Compound; Case; Theory; e²qQ/h of ⁷³Ge [MHz]; net unpaired spin inside the atomic Voronoi polyhedron [electrons]
tetragonal GeO2; chromium at the germanium position (Cr_Ge), charge +1, spin 1/2, about D2h symmetry, nucleus: Ge with 6 O at 1.86 to 1.92 Å, 3.44 Å from the atom with the most spin, mean of 4 alike; r2SCAN on HSE06 geometries; 15.1; 0.001